First-principles data

At the PBEsol level, the VPd5(010) surface (space group Cmmm, no. 65) (11.4-Å-thick slab) shows a WF of 4.75 eV.
At the HSE06 level, the Mn2Pt5Zn(100) surface (space group Pbam, no. 55) (13.6-Å-thick slab) shows a WF of 4.49 eV.
At the PBEsol level, the RuRh2Pt6(010) surface (space group C2/m, no. 12) (3.9-Å-thick slab) shows a WF of 5.72 eV.
At the HSE06 level, the WPd3(100) surface (space group I4/mmm, no. 139) (3.8-Å-thick slab) (remark: doubtful) shows a WF of 5.15 eV.
At the HISS+SOC level, the Ir2Rh3(010) surface (space group P2_1/m, no. 11) (7.6-Å-thick slab) shows a WF of 5.43 eV.
According to HSE06, the (110) surface of Ta2Pd3 (space group I4/mmm) (4.0 Å film) has a WF of 4.20 eV.
At the r²SCAN level, the (11-20) surface of Ca5ZnPb3 (space group P63/mcm) (9.4 Å film) shows a WF of 3.40 eV.
At the HSE06 level, the CrZrTaC3(010) surface (space group Imm2, no. 44) (8.9-Å-thick slab) shows a WF of 4.09 eV.
According to r²SCAN, a (101) thin film of PdAuAl4 (≈14-Å-thick layer, film plane {111} in the underlying cubic frame, outermost Al exchanged for Sn) has a WF of 4.35 eV.
According to HISS, the (110) surface of MgLa2Zn (space group P4/mmm) (8.0 Å film) has a WF of 3.12 eV.
At the r²SCAN level, the (010) surface of MgHf3Pt2 (space group Pmc21) (8.0 Å film) (remark: doubtful) shows a WF of 3.68 eV.
According to HISS, a sheet of HfVS2Se2 (space group C2/m) (2 layers) has a WF of 6.82 eV.
According to PBEsol, the (110) surface of Pt4Pd5Zn (space group Pmmm) (4.5 Å film) has a WF of 5.42 eV.
According to HSE06, the La3ZnIn2(10-10) surface (space group P-3m1, no. 164) (9.4-Å-thick slab) has a WF of 3.16 eV.
According to r²SCAN, the TaRh3(0001) surface (space group P6_3/mmc, no. 194) (11.0-Å-thick slab) has a WF of 4.89 eV.
According to r²SCAN, the AgS2(001) surface (space group Pa-3, no. 205) (15.3-Å-thick slab) has a WF of 5.31 eV.